DFT results

| formula | space group | theory | remark | result |
|---|---|---|---|---|
| Zr4N | Cmce | r2SCAN | - | intermediate-to-maximum principal plasma frequency ratio 0.95; solar absorption efficiency of a flat surface 44 %; visible light transmittance of a film 10 nm thick 23 %; −ε1/ε2 at 633 nm 0.00; reflectance (633 nm) 55 %; absolute reflectance anisotropy between polarizations at 633 nm 6 points |
| In5Bi3 | I4/mcm | r2SCAN | - | intermediate-to-maximum principal plasma frequency ratio 1; solar absorption efficiency of a flat surface 19 %; visible light transmittance of a film 10 nm thick 13 %; −ε1/ε2 at 532 nm 1.54; reflectance (532 nm) 82 %; absolute reflectance anisotropy between polarizations at 532 nm 1 points |
| Zr2TiC3 | P-3m1 | r2SCAN | - | intermediate-to-maximum principal plasma frequency ratio 0.96; solar absorption efficiency of a flat surface 51 %; visible light transmittance of a film 200 nm thick 0.00 %; −ε1/ε2 at 555 nm 0.00; reflectance (555 nm) 44 %; absolute reflectance anisotropy between polarizations at 555 nm 2 points |
| Dy5Ru2Bi | I4/mcm | r2SCAN | - | intermediate-to-maximum principal plasma frequency ratio 1; solar absorption efficiency of a flat surface 44 %; visible light transmittance of a film 10 nm thick 23 %; −ε1/ε2 at 633 nm 0.00; reflectance (633 nm) 54 %; absolute reflectance anisotropy between polarizations at 633 nm 6 points |
| La5IrIn2 | Pbam | r2SCAN | - | intermediate-to-maximum principal plasma frequency ratio 0.96; solar absorption efficiency of a flat surface 43 %; visible light transmittance of a film 10 nm thick 29 %; −ε1/ε2 at 532 nm 0.296; reflectance (532 nm) 54 %; absolute reflectance anisotropy between polarizations at 532 nm 11 points |
| TiWTc2 | Fm-3m | r2SCAN | - | intermediate-to-maximum principal plasma frequency ratio 1; solar absorption efficiency of a flat surface 39 %; visible light transmittance of a film 200 nm thick 0.00 %; −ε1/ε2 at 555 nm 0.00; reflectance (555 nm) 59 %; absolute reflectance anisotropy between polarizations at 555 nm 0 points |
| Ca3Cu2Ge3 | Cmcm | r2SCAN | - | intermediate-to-maximum principal plasma frequency ratio 0.68; solar absorption efficiency of a flat surface 52 %; visible light transmittance of a film 10 nm thick 26 %; −ε1/ε2 at 633 nm 0.00; reflectance (633 nm) 47 %; absolute reflectance anisotropy between polarizations at 633 nm 8 points |
| Hf5Si4 | P41212 | r2SCAN | - | intermediate-to-maximum principal plasma frequency ratio 1; solar absorption efficiency of a flat surface 48 %; visible light transmittance of a film 10 nm thick 25 %; −ε1/ε2 at 633 nm 0.00; reflectance (633 nm) 48 %; absolute reflectance anisotropy between polarizations at 633 nm 2 points |
| LaMgCu2 | P63/mmc | r2SCAN | - | intermediate-to-maximum principal plasma frequency ratio 1; solar absorption efficiency of a flat surface 38 %; visible light transmittance of a film 10 nm thick 34 %; −ε1/ε2 at 633 nm 0.54; reflectance (633 nm) 65 %; absolute reflectance anisotropy between polarizations at 633 nm 8 points |
| Sm2MgGe2 | P4/mbm | r2SCAN | - | intermediate-to-maximum principal plasma frequency ratio 0.73; solar absorption efficiency of a flat surface 54 %; visible light transmittance of a film 10 nm thick 23.6 %; −ε1/ε2 at 555 nm 0.00; reflectance (555 nm) 47 %; absolute reflectance anisotropy between polarizations at 555 nm 8 points |
| Hg3Te2Se | Imm2 | r2SCAN+rVV10 | only rough, in a semimetal | intermediate-to-maximum principal plasma frequency ratio 0.72 |
| HfTi3C4 | Cmmm | r2SCAN | - | intermediate-to-maximum principal plasma frequency ratio 0.98; solar absorption efficiency of a flat surface 50 %; visible light transmittance of a film 200 nm thick 0.00 %; −ε1/ε2 at 555 nm 0.00; reflectance (555 nm) 46 %; absolute reflectance anisotropy between polarizations at 555 nm 1 points |